orthorhombic Cu8Ca2Sb3As in Amm2 by r²SCAN -> formation energy -0.30 eV/atom
Ru2Ni3Al2Si3 in Amm2 by revTPSS (remark: doubtful: it includes the strain energy of another functional's geometry) -> formation energy -0.65 eV/atom
trigonal bismuth trifluoride in P-3c1 by SevenNet-0 (machine-learned potential) -> formation energy -2.40 eV/atom; vs expt.: BiF3 (phase not stated): formation enthalpy = -909.2 kJ/mol (298.15 K)
ScNiAl in P-62m by HSE06 (remark: doubtful: it includes the strain energy of another functional's geometry) -> formation energy -0.68 eV/atom
Ca2MgNi2 in Immm by vdW-DF-cx (remark: doubtful: it includes the strain energy of another functional's geometry) -> formation energy -0.15 eV/atom
tetragonal InCu2Sc2 in P4/mbm by SCAN+rVV10 (remark: doubtful: it includes the strain energy of another functional's geometry) -> formation energy -0.50 eV/atom
Au2GeO3 in Cc by LDA (remark: doubtful: it relaxed to a cell whose proportions differ from the given one's by over 8%) -> formation energy -0.72 eV/atom
HfSn2S2TeSe3 in Cm by rev-vdW-DF2 -> formation energy -0.68 eV/atom
tetragonal InPt8 in I4/mmm by MACE-MPA-0 (machine-learned potential) -> formation energy -0.15 eV/atom
tetragonal CdAg2GeS4 in I-4 by HSE06 -> formation energy -0.44 eV/atom
tetragonal AlGaInTe4 in I-4 by HSE06 (remark: doubtful: it includes the strain energy of another functional's geometry) -> formation energy -0.39 eV/atom
monoclinic Sn4Au4Cu3Ag in C2/m by r²SCAN -> formation energy -0.05 eV/atom